Compound  Method  Remark  avg. barrier height [eV]  Minimum nitride-plane buckling Δz_min [Å]  2D electron gas depth [Å]
NbN on six monolayers of AlN on GaN strained by −0.45%, with In in channel monolayer 4  Ours   (PBE)  planes in order from the GaN  1.67  0.59  8.03